Calculated properties

Within GGA-PBEsol, Ga4AlPAs4 in R3m (-2% biaxial strain in the (0001) plane) is found to have a strain-induced change in total energy of 9.835 meV per atom and a direction-averaged in-plane stress σip (positive for tension) of -3.566 GPa. chalcopyrite zinc germanium arsenide (+3% equibiaxial strain in (001)) was studied in r²SCAN, where its strain-induced change in total energy equals 13.31 meV per atom and its direction-averaged in-plane stress σip (positive for tension) equals 3.015 GPa. Within PET-OMAD-S (machine-learned potential), Ti₅Te₂Se₂ in #12 (ε_biax = -3.6% in the (100) plane, all other strains zero) is found to have a strain-induced change in total energy of 29.78 meV per atom and a direction-averaged in-plane stress σip (positive for tension) of -7.766 GPa. Within SevenNet-0+D3(BJ) (machine-learned potential), Sn2GeSiO8 in Pm (+1.5% biaxial strain in the (001) plane, other dimensions held) is found to have a strain-induced change in total energy of 7.188 meV per atom and a direction-averaged in-plane stress σip (positive for tension) of 7.079 GPa. Ti₂CaBaO₆ in #123 (+4.5% equibiaxial strain in (110)) was studied in GGA-PBE, where its strain-induced change in total energy equals 47.05 meV per atom and its direction-averaged in-plane stress σip (positive for tension) equals 12.80 GPa. MgSc2S4 in Fd-3m (+3% biaxial strain in the (001) plane) was studied in PET-OMat-S (machine-learned potential), where its strain-induced change in total energy equals 8.279 meV per atom and its direction-averaged in-plane stress σip (positive for tension) equals 2.017 GPa. Within GGA-PBE, CaZrO3 in Cm (-2.4% biaxial strain in the (010) plane, other dimensions held) is found to have a strain-induced change in total energy of 13.06 meV per atom and a direction-averaged in-plane stress σip (positive for tension) of -6.677 GPa. Within MACE-MPA-0 (machine-learned potential), clinosafflorite (cobalt diarsenide) (+3% [010]/[001] shear strain) is found to have a strain-induced change in total energy of 5.005 meV per atom and a shear stress component of 3.391 GPa. Within PET-OMat-S+D3(BJ) (machine-learned potential), WMoS2Se2 in P-6m2 (+2% biaxial strain in the (0001) plane) is found to have a strain-induced change in total energy of 11.13 meV per atom and a direction-averaged in-plane stress σip (positive for tension) of 4.675 GPa. Within PBE+D3(BJ), β-cristobalite silicon dioxide in #227 (uniaxial strain ε = +2.4% along [001]) is found to have a strain-induced change in total energy of 2.408 meV per atom and a tension-positive uniaxial stress of 1.886 GPa. Within GGA-PBE, a sheet of W2S3Se (+4% uniaxial strain along a shortest lattice vector) is found to have a strain-induced change in total energy of 17.26 meV per atom and a uniaxial stress (tension positive) of 4.499 N/m. Si₂CGe in #31 (-0.75% equibiaxial strain in (001)) was studied in GGA-PBE (remark: doubtful), where its strain-induced change in total energy equals 1.237 meV per atom. Co3Ge2S2 in R-3m (+2.4% uniaxial strain along [0001], other dimensions held) was studied in PET-OMat-S (machine-learned potential), where its strain-induced change in total energy equals 4.878 meV per atom and its tension-positive uniaxial stress equals 4.489 GPa. C11b tungsten disilicide (uniaxial strain ε = -0.75% along [100]) was studied in PET-OMAD-S (machine-learned potential), where its strain-induced change in total energy equals 0.799 meV per atom and its tension-positive uniaxial stress equals -2.578 GPa. GaAl5N6 in P31m (+1% biaxial strain in the (11-20) plane) was studied in SevenNet-l3i5 (machine-learned potential), where its strain-induced change in total energy equals 2.526 meV per atom and its direction-averaged in-plane stress σip (positive for tension) equals 3.714 GPa. Ga₃InN₄ in #156 (-0.5% equibiaxial strain in (0001)) was studied in GGA-PBEsol, where its strain-induced change in total energy equals 0.759 meV per atom and its direction-averaged in-plane stress σip (positive for tension) equals -1.797 GPa.